Crystal, Symmetry, Theory, Calculated VBM–CBM gap [eV], experiment
Rb3Bi7O9Te3, P63, r²SCAN, 1.67, -
VTaBeBi2O9, "Cm, No. 8", HSE06, 2.44, -
V7FeAg7SrF48, "Cm, No. 8", r²SCANh, 0.36, -
HgBe7Te8, C2, HSE06, 2.52, -
Al2BeSi34C36, "Cm, No. 8", DD-r²SCANH, 3.09, -
Ni8Cu3Ga4Ge2Si2, Amm2, r²SCAN, 0.00, -
AlZnPS, "Pmn21, No. 31", HSE06, 2.93, -
NbYO4, "I41/amd, No. 141", HSE06, 5.68, NbYO4 (C2/c): band gap 4.1 eV